First-principles data

[DFT-PBE] Co5Pd13Sn2 (space group P4/mmm): magnetic moment per atom = 0.62 μB per atom
[DFT-r2SCAN] RhNa2As (space group Cmcm): magnetic moment per atom = 0.36 μB per atom
[r2SCAN+rVV10] Cu2SnS3 (space group C2): magnetic moment per atom = 0.00 μB per atom
[r2SCAN+rVV10] Pb3Al3SbSi2O14 (space group P321): magnetic moment per atom = 0.00 μB per atom
[DFT-PBE] YbCsBr3 (space group P4/mbm): magnetic moment per atom = 0.00 μB per atom
[r2SCAN+rVV10] RuLiCs2I6 (space group P-3m1) (remark: the magnetic order is undecided): magnetic moment per atom = 0.10 μB per atom
[DFT-r2SCAN] Ga2ZnCo2 (space group C2/m): magnetic moment per atom = 0.00 μB per atom
[DFT-r2SCAN] IrNi4Hf (space group F-43m): magnetic moment per atom = 0.27 μB per atom
[DFT-PBE] Zn2BaGe2 (space group I4/mmm): magnetic moment per atom = 0.00 μB per atom
[DFT-r2SCAN] Ga2MnNaAs (space group P4/nmm): magnetic moment per atom = 0.00 μB per atom
[DFT-HSE06] LuLiTe2 (space group P-3m1): magnetic moment per atom = 0.00 μB per atom
[r2SCAN+rVV10] Ag2LiTe (space group Cmcm): magnetic moment per atom = 0.00 μB per atom